Simulation summary

Formula	Space group	Case	Functional	Remark	Result
ZnAlON	Pmc2_1	In_Zn, in equilibrium with the host's decomposition products	r²SCAN with HSE06 band edges	-	ΔHf (EF = E_VBM + Eg/2) 0.46 eV
double perovskite Ba2ScSbO6	-	Ba_Sc	r²SCAN with HSE06 band edges	further charges may be stable	ZPL (e⁻ capture at q = 0) 4.44 eV; relaxation energy for electron capture in charge state 0 1.56 eV; average phonon energy for electron capture in charge state 0 53 meV; lower bound on the HR factor for electron capture at charge 0 29.5; classical electron capture barrier for charge state 0 1.33 eV; emission maximum assuming radiative electron capture by a center of charge 0 2.88 eV
β-Si3N4	-	Sn_Si	r²SCAN	-	trap level Et − Ev (0/2-) 3.55 eV
RbPt2S3	R-3m	P_S	r²SCAN with HSE06 band edges	-	trap level Et − Ev (+/0) 0.74 eV; donor ionization energy (+/0) 1.43 eV; acceptor ionization energy (0/-) 1.32 eV; trap depth Ec − Et (0/-) 0.84 eV
La2YSi2(100) slab	P4/mbm	outermost layer La, subsurface Si	r²SCAN	-	E_vac − EF 2.69 eV
bixbyite Y2O3	-	Sr_Y, Wyckoff site 8a, x = 0, y = 0, z = 0	r²SCAN with HSE06 band edges	further charges may be stable	number of unpaired electrons in the 0 charge state 1; number of unpaired electrons in the -1 charge state 0.00
La2ScTaO7	Imma	Va_Ta×, Ta-rich limit	r²SCAN	-	formation energy before relaxation 19.94 eV; change in net magnetic moment 1 Bohr magnetons
ordered BeSiAs0.5P1.5	C2	beryllium-site vanadium	HSE	-	trap level Et − Ev (+/0) 1.04 eV; donor ionization energy (+/0) 0.64 eV
paralstonite Ba0.5Ca0.5CO3	-	Ca_Ba, at the chemical potential limit most favorable to the defect	r²SCAN with HSE06 band edges	further charges may be stable	formation energy (charge +1, Fermi level at VBM) -0.78 eV; formation energy (charge 0, Fermi level at VBM) 0.33 eV
Y6Pt13Ga4(211) slab	Im-3m	outermost layer half a layer of Pt, subsurface 2 Y	r²SCAN	-	E_vac − EF 3.61 eV
MgIr2O6(110) slab	P4_2/mnm	outermost layer 2 O, subsurface O	r²SCAN	-	μ_loc (topmost Ir atoms) 0.48 Bohr magnetons
GaAsO4	C2221	(110) surface, ending in GaO over O, from the bulk band edges	HSE	-	ionisation energy 10.03 eV
α-Zn2V2O7	-	Va_O, Wyckoff site 8f, x = 0.22, y = 0.42, z = 0.11	HSE	further charges may be stable	trap level Et − Ev (2+/+) 2.28 eV; trap depth Ec − Et (2+/+) 1.76 eV
ZnInGaO4	R3m	K on In's site, in the growth that favours it most	r²SCAN with HSE06 band edges	further charges may be stable	ΔHf (EF = E_VBM + Eg/2) 4.19 eV
Ge(Se0.969O0.031)2	I-42d	substitutionally disordered alloy	HSE	-	computed band-gap energy (incl. SOC) 2.37 eV; computed smallest direct gap 2.71 eV
Cu2CdSiTe2S2(100) slab	C2	outermost layer half a layer of Cu, subsurface Te	r²SCAN	-	mean in-plane tensile surface stress 0.1 N/m